[DFT (PBEsol)] KMg4As3 (space group P4/mmm): E_f = -0.61 eV atom⁻¹
[HSE06+D3(BJ)] HfSe2Cl2 (space group P-1): E_f = -1.47 eV atom⁻¹
[PET-OMAD-S (machine-learned potential)] MgZn3S2Te2 (space group Pm): E_f = -0.65 eV atom⁻¹
[MS-B86bl] ZrPtCoZn (space group I-4m2): E_f = -0.65 eV atom⁻¹